Simulation summary

An Au substitutional in diamond cubic elemental silicon (space group Fd-3m) was studied in DFT-HSE06, where its distance from the Au atom to its nearest neighbour, Si (charge +1) equals 2.39 Å, its displacement of the Au atom from the lattice site (charge +1) equals 0.18 Å, its distance from the Au atom to its nearest neighbour, Si (charge 0) equals 2.38 Å, its displacement of the Au atom from the lattice site (charge 0) equals 0.16 Å, its distance from the Au atom to its nearest neighbour, Si (charge -1) equals 2.37 Å and its displacement of the Au atom from the lattice site (charge -1) equals 0.11 Å.
Within DFT-r2SCAN, an Au-on-C substitution in β-carborundum (remark: this charge state isn't settled) is found to have a distance from the Au atom to its nearest neighbour, Si (charge 0) of 2.27 Å and a displacement of the Au atom from the lattice site (charge 0) of 0.20 Å.